## a-InGaZnO4 at a low density of 5.24 g/cm³, O atom (of a hydroxyl; neighbours Ga at 1.93 Å (which has 4 O), In at 2.36 Å (6 O), Zn at 2.44 Å (5 O); H at 0.967 Å; 0.97 Å from the defect) at interstitial H (charge +1; as a hydroxyl; nearest metals Ga at 2.5 Å, Zn at 2.7 Å, In at 2.9 Å, Ga at 3.0 Å and In at 3.0 Å), broadening of 1 eV, energy axis shifted so the ZnO peak matches experiment
r2SCAN with half a core hole results
remark: such values missed their lab check; a learned potential made the glass
O K-edge absorption onset at a cross section of 0.25 Mb: 533.54 eV
center of gravity of the O K-edge absorption from 528 to 548 eV: 539.88 eV
photon energy of the 1st of 3 absorption maxima at the oxygen K edge: 536.4 eV
energy of the 2nd of 3 peaks in the O K-edge XANES: 539.5 eV
energy of the 3rd of 3 peaks in the O K-edge XAS spectrum: 541.6 eV

## zinc-blende aluminum arsenide, point defect Ti_Al, overall spin moment 0 μB when the defect charge is +1, 1 μB when it is 0
DD-r2SCAN results
remark: such values missed their lab check
full width at half maximum of the emission band at 0 K for electron capture at charge +1: 0.17 eV
emission FWHM at 0 K for hole capture in charge state 0: 0.17 eV

## rutile (titania), point defect Ni_Ti, q = +2, S = 1, approx. Cs point group
r2SCAN on HSE06 geometries results
remark: a lower, rearranged state exists; the ground state is unsure
sum of Ni atomic spin populations: 0.03 electrons
sum of O atomic spin populations: 2.08 electrons
sum of Ti atomic spin populations: -0.12 electrons

## α-cristobalite SiO2(101) with 4.9 single silanols per nm², band of the symmetric C-H stretch of CH3 bonded to N (5 modes per cell) at the reacting site after the step La-O-H* + Hf(NMe2)4 → La-O-Hf(NMe2)3* + HNMe2 (earlier: LaCp3 binds at O-H and loses Cp as CpH, then H2O replaces the grafted group's Cp with OH, releasing CpH (twice)), 1.6 nm² cell
rev-vdW-DF2 results
remark: such values missed their lab check in r2SCAN+rVV10; other bonds also changed, which the equation doesn't show; the product may have lower forms
harmonic freq. (intensity-weighted avg.): 2851 cm-1

## bare In0.5Ga0.5As (110) substrate, F atom (in F3S, which has no bond to the surface; bonded to S; F-S 1.57 Å; one of 2 alike) of reacted SF6 (split into F3S (with no bond to the surface), F (on In), F (on As) and F (on Ga)), coverage = 0.69/nm2
PBEsol ΔSCF on r2SCAN+rVV10 geometries results
remark: its lab check passed, but had no case like this; the alloy is an ordered stand-in; other products may be lower; less sure, as electrons probably drifted into a level that the hole pulls down; a charge-transfer final state, so the main line may lie higher
F 1s binding energy (referenced to the vacuum level of the adsorbate-free surface, calibrated to one measured line): 692.69 eV

## all-amorphous HfO2-on-Al2O3 stack, O atom (bonded to 4 Hf at 2.02 to 2.80 Å; 6.0 Å from the defect's centre; 5.5 Å into the amorphous HfO2 from the interface) at an O vacancy (charge -2; 0.5 Å into the amorphous HfO2 from the interface) in a stack
HSE06 ΔSCF results
remark: atoms' shifts narrowly missed their lab check; one small model of the interface; includes a wider rearrangement of the stack
O 1s binding energy shift relative to the average inside the defect-free amorphous HfO2: -1.03 eV

## zircon-type hafnium orthosilicate, V_O-La_Hf associate, charge -2, spin 1/2, about Cs symmetry, nucleus: O with 1 Si at 1.62 Å, 1 Hf at 2.08 Å and 1 La at 2.48 Å, 5.16 Å from the atom with the most spin, mean of 2 alike
HSE results
p-orbital spin population in the atom's PAW sphere: 0.009 electrons

## aqueous oxidation of the Si-Ge bond of Si(OH)-Ge at a corner of a ten-atom cage cut from silicon and capped with H, as on a (111) face, with Si elsewhere (a cluster model of SiGe) by H2O2, multistep oxidation in 1 M etchant with 3 extra explicit solvent waters
PBE0-D3(BJ)/SMD//B3LYP-D4 results
remark: this method missed its lab check; in ωB97M-V/SMD it lies below a neighboring minimum, so is no barrier from that side
G(TS1) − G(separated reactants) for Si–O bond formation with H transfer at 25 °C: 68.9 kJ/mol

## m-hafnia, La_Hf-Al_Hf associate, lowest formation energy configuration for each q
HSE results
remark: not checked against measurements
change in defect formation energy at -1.5% volumetric strain under hydrostatic deformation, charge state -2, Fermi level at the VBM: 200 meV
change in defect formation energy at +1.5% volumetric strain under hydrostatic deformation, charge state -2, Fermi level at the VBM: -171 meV
change in defect formation energy at -2% biaxial strain in the (001) plane for charge state -2, with the Fermi level at the VBM: 280 meV
change in defect formation energy at +2% biaxial strain in the (001) plane for charge state -2, with the Fermi level at the VBM: -264 meV
strain-induced shift in formation energy for charge state q = -2 with EF at the valence band maximum, uniaxial stress along [100], ε = -1%: 133 meV
strain-induced shift in formation energy for charge state q = -2 with EF at the valence band maximum, uniaxial stress along [100], ε = +1%: -134 meV

## reaction Ni(CH2CHCH2)2* → Ni(CH2CHCH2)(CH2CCH2)* + H* on Si-terminated NiSi2(111) precovered with 5.2 CH2CHCH2 per nm², slab cell with a surface area of 1.15 nm²
harmonic transition-state theory on optB88-vdW//rev-vdW-DF2 results
remark: the same calculation in rev-vdW-DF2 missed its lab check on clean surfaces' barriers; the surface itself rearranges; it may split as it lands; the layer has a lower arrangement that the search missed; the search may have missed a lower arrangement of the layer; may be too fast, as any rise to the separated fragments isn't counted
lg(k_fwd/s⁻¹) at 200 °C: -16.3
lg(k_fwd/s⁻¹) at 300 °C: -11.5
lg(k_fwd/s⁻¹) at 400 °C: -8.1

## SiGe (space group F-43m) doped with Cd to 1.5×10²¹ cm⁻³ (6.25% substitution of Ge), neutral dopants arranged periodically in an ordered alloy, fixed undoped r2SCAN cell, without spin-orbit interaction
TASK on r2SCAN geometries results
remark: not checked against measurements
Fermi energy measured down from the top of the valence band in the dopant-free host with as many holes and a uniform neutralizing background: 0.739 eV

## hydroxylated rutile SnO2(110), with 4.7 terminal OH and 4.7 bridging OH per nm², ordered monolayer of the silanetriol C6H8O3Si (O-H* + R-Si(OH)3 → O-Si(OH)2R* + H2O, R = phenyl), 4.66 molecules/nm², 2 per cell
r2SCAN+rVV10 on rev-vdW-DF2 geometries results
remark: not checked against measurements; sensitive to the slab's thickness; the silanes aren't cross-linked; includes a rearrangement of the surface
reaction energy per molecule relative to the uncoated surface and gas-phase molecules (negative = favorable): -0.55 eV

## gas-phase dissociative ionization e⁻ + ZnMe(tBu) → ZnMe⁺ + tBu + 2 e⁻
CCSD(T)//ωB97X-D3(BJ) results
remark: not checked against measurements
thermodynamic threshold energy at 0 K: 10.04 eV

## clean GaN(10-10), reaction SiH2Cl2(g) → SiH2Cl* + Cl* (dissociative adsorption; SiH2Cl goes to the Ga atom and Cl to the N atom) at two top atoms that face each other across a trough (bare Ga and bare N), 1.32 nm² cell
transition-state theory on RPBE//r2SCAN+rVV10 results
remark: r2SCAN+rVV10 missed its lab check on barriers; a lower path may exist
decadic logarithm of the rate per available site in 1/s, from the gas phase over the barrier, at 1 Torr and 700 °C: -14.0
decadic logarithm of the rate per available site in 1/s, from the gas phase over the barrier, at 1 Torr and 900 °C: -11.3
decadic logarithm of the rate per available site in 1/s, from the gas phase over the barrier, at 1 Torr and 1100 °C: -9.3

## sapphire (aluminum oxide), point defect Ni_Al, charge -1, spin 1, about C3 symmetry, nucleus: Al with 6 O at 1.81 to 1.99 Å, 3.21 Å from the atom with the most spin, mean of 3 alike
DD-PBE0 on HSE06 geometries results
remark: the isotropic part lacks core polarization
isotropic ²⁷Al HFCC: -0.75 MHz
b(²⁷Al) = (A∥ − A_iso)/2: 0.54 MHz

## Sn in place of one Mo atom 4.6 Å below the Si-terminated hexagonal MoSi2(10-11) surface
rev-vdW-DF2 results
Sn height above the topmost atoms of the clean surface: -4.43 Å
displacement Δr of Sn from its nominal lattice site: 0.13 Å
distance between Sn and the closest Si atom: 2.68 Å
distance between Sn and the closest Mo atom: 3.11 Å
partial charge on Sn from Bader analysis: 0.35 e
largest atomic displacement in the host lattice: 0.35 Å

## amorphous indium-gallium oxide (1:1 In:Ga), O atom (of a hydroxyl; neighbours In at 2.12 Å (which has 6 O), In at 2.12 Å (5 O), In at 2.64 Å (6 O); H at 0.972 Å; 0.97 Å from the defect) at two interstitial H from a split H2 (charge 0; as one H on metal and a hydroxyl; the metals nearest to either H are In at 1.8 Å, Ga at 2.3 Å, In at 2.7 Å, In at 2.7 Å and In at 2.8 Å)
HSE06 on r2SCAN geometries results
remark: such values missed their lab check; a learned potential made the glass
¹⁷O quadrupolar coupling constant C_Q: -5.67 MHz
quadrupolar asymmetry: 0.74

## neutral loss of NiPr2 on electron ionization of gaseous MgH(NiPr2) (products: MgH⁺ + NiPr2 + 2 e⁻)
PBE0-D3(BJ)//ωB97X-D3(BJ) results
remark: not checked against measurements
thermodynamic threshold energy at 0 K: 9.97 eV

## amorphous gallium-zinc oxide (2:1 Ga:Zn), O atom (bonded to 2 Ga and 1 Zn; 3.03 Å from the defect) at interstitial H (charge -1; as H on metal; nearest metals Ga at 1.5 Å, Zn at 2.2 Å, Ga at 2.7 Å, Ga at 3.2 Å and Zn at 3.7 Å)
r²SCAN results
remark: not checked against measurements; a learned potential made the glass; usually not the lowest form at this charge; without the cell's charged background, about 0.2 eV higher per unit of positive charge; with the core hole its sign may differ
initial-state ΔBE(O 1s) vs. the O mean in the defect-free film: -0.19 eV
ΔEB(O 1s, initial state) with respect to the same site in the defect-free cell: -0.07 eV

## SnSSe/ZrSe2 van der Waals bilayer in AbC BcA stacking, upper SnSSe layer with Se facing ZrSe2, S facing vacuum and Sn in between, atomic planes listed from the bottom, A/B/C for anions, layers strained to share one in-plane unit cell
LDA results
remark: not checked against measurements; rough, as the gap is nearly or fully closed
VBM relative to the vacuum level above: -6.032 eV
conduction band edge with respect to the vacuum level above the slab: -5.919 eV

## a-In–Ga–Zn–O with cation ratio In:Ga:Zn = 2:1:3, Zn atom (bonded to 4 O; 3.95 Å from the defect) at an O vacancy holding one H (charge +1; as H on metal; the missing O was bonded to 3 In; nearest metals In at 2.1 Å, In at 2.2 Å, In at 2.6 Å, Ga at 2.7 Å and Ga at 3.2 Å)
LAK on r2SCAN geometries results
remark: such values missed their lab check; a learned potential made the glass
C_Q(⁶⁷Zn): 12.6 MHz

## a-In–Ga–Zn–O with cation ratio In:Ga:Zn = 4:1:1, O atom (bonded to 2 In and 1 Ga; 3.99 Å from the defect) at an O vacancy with one H 3.5 Å away (charge -1; as H on metal; the missing O was bonded to 2 In and 1 Ga; the metals nearest to the vacant site are In at 1.7 Å, In at 1.8 Å, In at 2.1 Å, In at 3.0 Å and In at 3.6 Å)
HSE06 on r2SCAN geometries results
remark: such values missed their lab check; a learned potential made the glass; it may ionize in a larger cell; metals trap two of the electrons, and in HSE06 such forms are almost never as stable as charge +1
¹⁷O quadrupolar coupling constant C_Q: 4.69 MHz

## cubic rhodium metal (Rh) (Fm-3m), randomly distributed substitutional Ge on Rh sites, concentration of 5.8 per 100 host sites
LDA on PBEsol geometries results
density of states at the Fermi level: 1.2 states/(eV atom)

## monolayer of MoS2, then modified (S replaced by 2 O: 8.6 per nm²), recoil ejection of MoO from the surface, kick along the outward normal to the group MoO as a whole with ligands that it shared with its neighbours, which has 3 Mo-S, 3 Mo-O and 1 O-Mo bonds to the surface and whose Mo lies 3.35 Å below the highest atom, 1.40 nm² cell at 0 K
HSE06 on r2SCAN geometries results
remark: not checked against measurements
energy to remove a neutral MoO fragment to infinity without any relaxation: 12.88 eV